When Re at the Al position (Re_Al) in α-Al2O3 (R-3c) (net magnetization 3 μB (q = +1), 2 μB (q = 0)) is calculated with DD-r2SCAN (remark: from an extrapolated curve; such barriers missed their lab check, and real ones can be far lower), the classical electron-capture energy barrier from the crossing of the configuration-coordinate curves, initial charge +1 is 2.46 eV.
We ran rev-vdW-DF2 on the bond-breaking step that turns adsorbed CH3NCH2 into adsorbed CH3NCH plus hydrogen adatom on Co/Si-terminated CoSi2(110) (remark: this method missed its lab check) and found that its reaction barrier measured from the adsorbed reactant is 0.56 eV and its Ea,app (from the gas-phase reactant) is -1.33 eV.
We ran harmonic transition-state theory on optB88-vdW//rev-vdW-DF2 on the reaction Mo((CH3)3CN)2(N(CH3)2)2* → Mo(CH3C(CH2)(CH3)N)((CH3)3CN)(N(CH3)2)2* + H* on Si-terminated tetragonal MoSi2(112) precovered with 4.8 H per nm² (supercell area of 1.65 nm²) (remark: the same calculation in rev-vdW-DF2 missed its lab check on clean surfaces' barriers; may be too fast, as any rise to the separated fragments isn't counted) and found that its log10 kf(200 °C) in s⁻¹ is -5.7, its log10 kf(300 °C) in s⁻¹ is -2.5, its log10 kf(400 °C) in s⁻¹ is -0.2 and its log10 of the reactive sticking probability at 300 °C, assuming no blocking by the layer is -1.1.
We ran RPBE on r2SCAN geometries on Pd migration by the interstitial mechanism in Ta2C (P-3m1) (remark: not checked against measurements) and found that its migration barrier within the (001) plane is 3.34 eV, its upper bound on the 3D migration barrier is 3.66 eV and its formation energy of the highest transition state for Pd migration, referenced to bulk Pd is 8.87 eV.
When the band of the rock of CH3 bonded to Si (the highest in wavenumber of 3 such; 3 modes per cell) at the reacting site before the step O-SiMe3* + SiCl4 → O-SiCl3* + SiMe3Cl (earlier: SiMe3(NMe2) binds at O-H and loses NMe2 as HNMe2) on α-cristobalite SiO2(101) with 4.9 single silanols per nm² (1.6 nm² cell) is calculated with HSE06-D3(BJ) (remark: not checked against measurements), the absolute IR intensity A per cell (E-field perpendicular to the surface) is 20 km/mol.
We ran r2SCAN ΔSCF on r2SCAN+rVV10 geometries on a C atom (in C8H19N2OW; bonded to 3 H and C; one of 6 alike) of the adsorbed product of the step O-W(NtBu)2(NMe2)* + H2O → O-W(NtBu)2(OH)* + HNMe2 (earlier: W(NtBu)2(NMe2)2 binds at O-H and loses NMe2 as HNMe2) on hydroxylated monoclinic HfO2(-111) surface (2.3 terminal OH/nm², 2.3 bridging OH/nm²) (coverage 0.76 × 10¹⁴ cm⁻²) (remark: its lab check passed, but had no case like this; the product may have lower forms) and found that its C 1s binding energy (referenced to the vacuum level of the adsorbate-free surface, calibrated to one measured line) is 289.79 eV.
We ran GGA-PBEsol on the band of the rock of CH3 bonded to N (2 modes per cell) at the reacting site after the step NMe2* → NMe* + CH3* (earlier: NMe2 is adsorbed alone) on adsorbate-free Ru(0001) (1.0 nm² surface cell) (remark: such values missed their lab check in r2SCAN+rVV10; the product may have lower forms) and found that its harmonic band position averaged over modes with intensities as weights is 1046 cm-1.
We ran r2SCAN+rVV10 on rev-vdW-DF2 geometries on an ordered monolayer of the thiol C10H5F17S (R-SH → RS* + H*, R = 1H,1H,2H,2H-perfluorodecyl, H* on a surface anion) on bare tetragonal SrTiO3(001), SrO-ended (2.2 molecules/nm², 2 per cell) (remark: not checked against measurements) and found that its SAM formation energy per molecule vs the unfunctionalized surface and gas-phase precursor (negative if exothermic) is -2.49 eV.
We ran LAK on r2SCAN geometries on an O atom (bonded to 2 In, 1 Ga and 1 Zn; 2.71 Å from the defect) at an O vacancy holding one H (charge -1; as H on metal; the missing O was bonded to 2 In and 1 Ga; nearest metals In at 2.0 Å, Ga at 2.2 Å, In at 2.3 Å, In at 3.4 Å and Ga at 3.6 Å) in a-InGaZnO (In:Ga:Zn = 3:1:1) (remark: such values missed their lab check; a learned potential made the glass; metals trap two of the electrons, and in HSE06 such forms are almost never as stable as charge +1) and found that its nuclear quadrupole coupling constant C_Q of ¹⁷O is 4.19 MHz.
When Sc at the Al position next to Y at the Al position (Sc_Al–Y_Al) in AlN (in the q = 0 charge state) is calculated with r²SCAN, the Bader charge of one N atom 1.4 Å from the defect center is -2.12 e, the Bader charge of one N atom 2.0 Å from the defect center is -2.27 e, the mean Bader charge on 2 N atoms at 2.7 Å from the defect centre is -2.27 e, the Bader charge of one Al atom 2.8 Å from the defect center is 2.40 e, the mean Bader charge on 2 N atoms at 3.1 Å from the defect centre is -2.25 e and the Bader charge of one N atom 3.6 Å from the defect center is -2.29 e.
When H interstitial in amorphous InGaZnO4 (cooling rate 270 K/ps) (EF at CBM, ½H2 as reference state, 168-atom structure no. 8) is calculated with HSE06 (relaxed in HSE06) (remark: a learned potential made the glass; the activation energy is too high, to judge by measurements), the E_form,min + E_mig (long-range), charge +1 is 0.11 eV.
We ran PW6B95-D3(BJ)//ωB97X-D3(BJ) on the gas-phase proton-transfer reaction SiF4 + HN(CH3)2 → SiF3N(CH3)2 + HF (remark: the same calculation in ωB97M-V missed its lab check on activation energies) and found that its enthalpic barrier at 298 K from infinitely separated reactants along the singlet reaction path is 86.7 kJ mol⁻¹.
When the etch step F(g) → F (on its neighbour Si), with the surface's Si-Si parted (the first reaction of F• near the Ge-Si back bond of (*Si)2(*SiF)GeF; Ge in place of the reacting Si atom) on mono-F-terminated Si(100)-(2×1) (one F bonded to each dimer atom) (1.18 nm² supercell) is calculated with r2SCAN+rVV10, the zero-point vibrational energy correction to the reaction energy, separated reactants to product is 0.05 eV.
When a bilayer of α-In2Se3-type In2Te3 (fourfold side down) in AbBcA BaAcB stacking (site letters run upward through the stack, cations lowercase and anions uppercase) is calculated with r2SCAN+rVV10 (remark: not checked against measurements; rough, as the gap is nearly or fully closed; a layer's own planes slip at some shifts, so it may keep its form only by symmetry), the VBM with respect to the top-side vacuum level (at 0.29 of the way from Γ to M) is -5.794 eV, the layer-projected weight of the valence band maximum (VBM) on layer 1 from the bottom is 0.00 %, the layer-projected weight of the valence band maximum (VBM) on layer 2 from the bottom is 100 %, the vacuum-aligned CBM at M (top-side vacuum reference) is -5.649 eV, the layer-resolved CBM weight (layer 1, numbered bottom to top) is 92 % and the layer-resolved CBM weight (layer 2, numbered bottom to top) is 8 %.
We ran r2SCAN+rVV10 on SiH2(NHtBu)2 adsorbed on bare MgO(100) (molecular adsorption, coverage 0.71 nm⁻²) and found that its Bader charge on the adsorbate (net, positive for electron loss) is -0.09 e and its VL shift upon adsorption is -0.09 eV.
We ran HSE on Si migration by the interstitial mechanism in cubic BAs (F-43m) (path: the lowest for long-range travel, charge 0) (remark: a rival form or path lies close; not checked against measurements) and found that its lowest principal component of the activation elastic dipole tensor, transition state minus the orientation average of the ground state (positive if the crystal expands) is -12.2 eV, its middle principal value of the elastic dipole difference between the transition state and the orientational average of the ground state, positive for expansion is -7.4 eV and its maximum eigenvalue of the elastic dipole difference P_saddle − ⟨Pgs⟩, with ⟨ ⟩ the average over orientations (positive = expansive) is 14.4 eV.
When the etch step (*GeH)(*Si)2SiH + HCl(g) → (*Si)2SiHCl + *GeH2 (HCl breaking the Si-Ge dimer bond) on H-covered Si0.5Ge0.5(100) surface (2×1, 1 H on each dimer atom) (reactant geometry at Si: r(Si–H) = 1.49, r(Si–Si) = 2.35 and 2.36, r(Si–Ge) = 2.46 Å, scissile bond 2.46 Å, A_cell = 1.22 nm²) is calculated with r2SCAN+rVV10 (remark: its k-points omit Γ, so the gap may be too wide; one random arrangement of the alloy), the calculated initial thin-slab band gap including surface states is 1.68 eV and the calculated thin-slab E_gap incl. surface states after reaction and desorption of any volatile product is 1.73 eV.
When the etch step (*Ge)2GeBr2 + Br(g) → (*Ge)GeBr3 + *Ge• (Br• breaking the Ge-Ge back bond; once the site has reacted with 1 Br2) on mono-Br-terminated Ge(100)-(2×1) (one Br bonded to each dimer atom) (1.28 nm² supercell) is calculated with RPBE//r2SCAN+rVV10 (remark: r2SCAN+rVV10 missed its lab check on barriers; includes the strain of a crowded layer; its electronic state is in doubt; one ligand starts as a bridge to another atom; other bonds change too; semilocal DFT tends to lower or remove radicals' barriers; without the halogen atom's spin-orbit coupling), the transition-state energy relative to the separated reactants is 0.43 eV.
We ran optB88-vdW//rev-vdW-DF2 on the reaction COOH* → CO* + OH* on Si-terminated HfSi(210) (axes b < c < a) (remark: not checked against measurements) and found that its reaction energy for separately adsorbed reactants and products is -1.12 eV.
When F2 on anatase TiO2(101) after fluorination to 5.2 terminal and 5.2 bridging F per nm² (molecular adsorption, coverage 0.86 nm⁻²) is calculated with r2SCAN+rVV10 (remark: at best metastable, as a reacted form is lower in r2SCAN+rVV10), the Bader charge on the adsorbate (net, positive for electron loss) is -0.01 e and the VL shift upon adsorption is -0.02 eV.
When bromine on the arsenic site in cubic Ga7AlAs8 (No. 216) (ordered alloy, 16e, Ga×4 at 2.46 Å on average, optimal growth conditions for the defect, Δμ_Br = -1.56 eV, Δμ_As = -0.9 eV (elemental reference)) is calculated with r2SCAN with HSE06 band edges (remark: not checked against measurements), the formation energy E_f of the defect with charge +2 for a Fermi level at the top of the valence band is 0.40 eV and the formation energy (EF = Eg/2) is 1.88 eV.
When a Zn atom (bonded to 5 O; 3.12 Å from the defect) at an O vacancy holding two H (charge 0; as two H on metals; the missing O was bonded to 1 Ga and 3 Zn; nearest metals Zn at 2.0 Å, Ga at 2.2 Å, Zn at 2.3 Å, Zn at 2.3 Å and Ga at 3.3 Å) in amorphous GaZnO_x (Ga/Zn = 1/2) is calculated with LAK on r2SCAN geometries (remark: such values missed their lab check; a learned potential made the glass), the ⁶⁷Zn NQCC (C_Q) is 12.1 MHz.
When a surface Ga atom (bonded to 3 As, and to O of the adsorbate; 0.6 Å below the adsorbate-free surface's top heavy atom) beside intact adsorbed MoO2Cl2 on bare In0.5Ga0.5As(110) surface (coverage 0.69 × 10¹⁴ cm⁻²) is calculated with r2SCAN ΔSCF on r2SCAN+rVV10 geometries (remark: its lab check passed, but had no case like this; the alloy is an ordered stand-in), the Ga 2p3/2 chemical shift referenced to the substrate's own Ga 2p3/2 line is -0.02 eV, the initial-state component of the Ga 2p3/2 binding energy shift with respect to the substrate line is -0.33 eV and the relaxation contribution to the Ga 2p3/2 chemical shift with respect to the substrate peak is 0.31 eV.
When Au at the Si position (Au_Si) in 4H-CSi (P6_3mc) (4H polytype, Si(h) site, q = 0, S = 3/2, ~C_3v) is calculated with PBEsol on HSE06 geometries, the total spin-up minus spin-down population of the Au atoms is 0.59 electrons, the total spin-up minus spin-down population of the C atoms is 2.06 electrons and the total spin-up minus spin-down population of the Si atoms is 0.35 electrons.